[r2SCAN with half a core hole] amorphous Ga-Zn-O with Ga:Zn = 1:2, O atom (neighbours Ga at 1.86 Å (which has 4 O), Ga at 1.91 Å (5 O), Zn at 1.94 Å (4 O)), melt-quench model no. 6, without defects, 1 eV smearing, energy calibration from the experimental ZnO peak position (remark: such values missed their lab check; a learned potential made the glass): E_onset (O K-edge, σ = 0.25 Mb) = 532.68 eV, intensity-weighted mean energy of the O K-edge absorption (528–548 eV) = 539.06 eV, O K-edge XANES peak energy (peak 1 of 2) = 535.0 eV, O K-edge NEXAFS peak energy (2nd peak out of 2) = 536.9 eV
[r2SCAN with a full core hole] amorphous In-Ga-O with In:Ga = 1:5, O atom (neighbours Ga at 1.81 Å (which has 4 O), Ga at 2.03 Å (6 O), In at 2.20 Å (5 O)), melt-quench model no. 1, without defects, 1 eV smearing, energy calibration from the experimental ZnO peak position (remark: such values missed their lab check; a learned potential made the glass): E_onset (O K-edge, σ = 0.25 Mb) = 531.94 eV, intensity-weighted mean energy of the O K-edge absorption (528–548 eV) = 538.66 eV, O K-edge XANES peak energy (peak 1 of 3) = 535.0 eV, O K-edge NEXAFS peak energy (2nd peak out of 3) = 539.1 eV, energy position of peak 3 of 3 in the O K-edge absorption spectrum = 543.3 eV
[r2SCAN with half a core hole] amorphous Ga-Zn-O with Ga:Zn = 5:1, O atom (neighbours Ga at 1.80 Å (which has 4 O), Ga at 1.87 Å (5 O), Ga at 2.12 Å (6 O)), melt-quench model no. 7, without defects, 1 eV smearing, energy calibration from the experimental ZnO peak position (remark: such values missed their lab check; a learned potential made the glass): E_onset (O K-edge, σ = 0.25 Mb) = 532.78 eV, intensity-weighted mean energy of the O K-edge absorption (528–548 eV) = 539.26 eV, O K-edge XANES peak energy (peak 1 of 3) = 535.4 eV, O K-edge NEXAFS peak energy (2nd peak out of 3) = 540.7 eV, energy position of peak 3 of 3 in the O K-edge absorption spectrum = 544.6 eV
[r2SCAN with half a core hole] InGaZnO₄ (amorphous, low density, 4.75 g/cm³), O atom (neighbours Ga at 1.85 Å (which has 4 O), Ga at 1.88 Å (4 O), In at 2.20 Å (6 O)), melt-quench model no. 6, without defects, 1 eV smearing, energy calibration from the experimental ZnO peak position (remark: such values missed their lab check; a learned potential made the glass): E_onset (O K-edge, σ = 0.25 Mb) = 532.40 eV, intensity-weighted mean energy of the O K-edge absorption (528–548 eV) = 538.90 eV, O K-edge XANES peak energy (peak 1 of 2) = 536.0 eV, O K-edge NEXAFS peak energy (2nd peak out of 2) = 539.5 eV
[r2SCAN with half a core hole] amorphous phase of In-Ga-Zn-O with 4:2:3 cation stoichiometry, O atom (neighbours Zn at 1.95 Å (which has 4 O), Ga at 1.97 Å (5 O), In at 2.07 Å (5 O)), melt-quench model no. 6, without defects, 1 eV smearing, energy calibration from the experimental ZnO peak position (remark: such values missed their lab check; a learned potential made the glass): E_onset (O K-edge, σ = 0.25 Mb) = 531.35 eV, intensity-weighted mean energy of the O K-edge absorption (528–548 eV) = 538.70 eV, O K-edge XANES peak energy (peak 1 of 3) = 535.7 eV, O K-edge NEXAFS peak energy (2nd peak out of 3) = 540.3 eV, energy position of peak 3 of 3 in the O K-edge absorption spectrum = 546.3 eV
[r2SCAN with a full core hole] amorphous In-Zn-O with In:Zn = 5:1, mean spectrum of 56 random O atoms, defects: none, broadening: 1 eV, energy calibration: ZnO peak (expt.) (remark: such values missed their lab check; a learned potential made the glass): E_onset (O K-edge, σ = 0.25 Mb) = 531.43 eV, intensity-weighted mean energy of the O K-edge absorption (528–548 eV) = 538.28 eV, O K-edge XANES peak energy (peak 1 of 2) = 533.3 eV, O K-edge NEXAFS peak energy (2nd peak out of 2) = 537.9 eV
[LAK with a full core hole on r2SCAN geometries] amorphous In-Ga oxide (In:Ga = 2:1), O atom (neighbours In at 2.06 Å (which has 5 O), In at 2.11 Å (5 O), In at 2.15 Å (5 O)), defect-free, quenched sample 6, 1 eV broadening, energy scale calibrated to ZnO's measured peak (remark: such values missed their lab check; a learned potential made the glass): E_onset (O K-edge, σ = 0.25 Mb) = 531.11 eV, intensity-weighted mean energy of the O K-edge absorption (528–548 eV) = 538.12 eV, O K-edge XANES peak energy (peak 1 of 2) = 532.7 eV, O K-edge NEXAFS peak energy (2nd peak out of 2) = 537.8 eV
[r2SCAN with a full core hole] amorphous In-Ga-Zn oxide (In:Ga:Zn = 1:4:1), O atom (neighbours Ga at 1.82 Å (which has 4 O), Ga at 1.87 Å (5 O), Zn at 1.94 Å (4 O)), defect-free, quenched sample 6, 1 eV broadening, energy scale calibrated to ZnO's measured peak (remark: such values missed their lab check; a learned potential made the glass): E_onset (O K-edge, σ = 0.25 Mb) = 532.25 eV, intensity-weighted mean energy of the O K-edge absorption (528–548 eV) = 538.76 eV, O K-edge XANES peak energy (peak 1 of 4) = 535.6 eV, O K-edge NEXAFS peak energy (2nd peak out of 4) = 538.8 eV, energy position of peak 3 of 4 in the O K-edge absorption spectrum = 541.7 eV, oxygen K-edge absorption peak energy (4th of 4 peaks) = 544.2 eV
[LAK with a full core hole on r2SCAN geometries] amorphous phase of In-Ga-Zn-O with 2:3:1 cation stoichiometry, O atom (neighbours Ga at 1.83 Å (which has 4 O), Ga at 1.86 Å (4 O), Ga at 1.92 Å (5 O)), melt-quench model no. 8, without defects, 1 eV smearing, energy calibration from the experimental ZnO peak position (remark: such values missed their lab check; a learned potential made the glass): E_onset (O K-edge, σ = 0.25 Mb) = 533.11 eV, intensity-weighted mean energy of the O K-edge absorption (528–548 eV) = 539.01 eV, O K-edge XANES peak energy (peak 1 of 2) = 537.8 eV, O K-edge NEXAFS peak energy (2nd peak out of 2) = 542.9 eV
[r2SCAN with a full core hole] amorphous Ga-Zn-O with Ga:Zn = 1:1, O atom (neighbours Zn at 1.82 Å (which has 3 O), Zn at 1.86 Å (4 O), Zn at 1.97 Å (4 O); 3.28 Å from the defect) at an O vacancy (charge 0; the missing O was bonded to 2 Ga and 2 Zn; nearest metals Ga at 1.4 Å, Ga at 1.6 Å, Zn at 2.3 Å, Zn at 2.8 Å and Zn at 2.9 Å), smeared by 1 eV, energy axis anchored to the peak position measured for ZnO (remark: such values missed their lab check; a learned potential made the glass): E_onset (O K-edge, σ = 0.25 Mb) = 531.30 eV, intensity-weighted mean energy of the O K-edge absorption (528–548 eV) = 538.72 eV, O K-edge XANES peak energy (peak 1 of 3) = 534.9 eV, O K-edge NEXAFS peak energy (2nd peak out of 3) = 537.2 eV, energy position of peak 3 of 3 in the O K-edge absorption spectrum = 545.1 eV
[r2SCAN with half a core hole] amorphous In-Zn-O with In:Zn = 1:2, O atom (of a hydroxyl; neighbours In at 2.22 Å (which has 6 O), In at 2.26 Å (6 O), Zn at 2.29 Å (5 O); H at 0.973 Å; 0.97 Å from the defect) at interstitial H (charge +1; as a hydroxyl; nearest metals Zn at 2.3 Å, Zn at 2.5 Å, In at 2.7 Å, In at 2.7 Å and In at 2.7 Å), smeared by 1 eV, energy axis anchored to the peak position measured for ZnO (remark: such values missed their lab check; a learned potential made the glass): E_onset (O K-edge, σ = 0.25 Mb) = 533.27 eV, intensity-weighted mean energy of the O K-edge absorption (528–548 eV) = 539.82 eV, O K-edge XANES peak energy (peak 1 of 4) = 535.4 eV, O K-edge NEXAFS peak energy (2nd peak out of 4) = 539.5 eV, energy position of peak 3 of 4 in the O K-edge absorption spectrum = 541.2 eV, oxygen K-edge absorption peak energy (4th of 4 peaks) = 543.8 eV